| crystal | space group | case | functional | result |
|---|---|---|---|---|
| carbon diselenide (CSe₂) | Pnma | at 4 GPa | DFT (LDA) | calculated energy band gap 1.2 eV |
| Al₂In₂B₃N₇ | Imm2 | - | DFT-HSE06 | calculated energy band gap 2.9 eV |
| C₁₈H₄Cl₄Sb₄S₄ | P1̄ | - | rVV10 | atomic volume 17 Å^3/atom |
| Pb₃Pd₂RuMg₃ | P6̄2m | - | DFT-r2SCAN | density of states N(E) averaged over approximately E_F ± 0.2 eV 0.448 states/eV per atom |
| NiAgCu2 | P2/m | -1% biaxial strain in the (100) plane | HSE12s | calculated energy band gap 0.0 eV |
| SnPb₆O₈ | Fm3̄m | - | TPSS | calculated energy band gap 0.0 eV |
| Hg₂MgTe₃ | P3̄m1 | on the lattice of CdHg2Te3 | DFT-HSE06 | density of states N(E) averaged over approximately E_F ± 0.2 eV 0.442 states/eV per atom |
| NiCo6Al | P4/mmm | - | WC | magnetic moment per atom 1.2 Bohr magnetons per atom |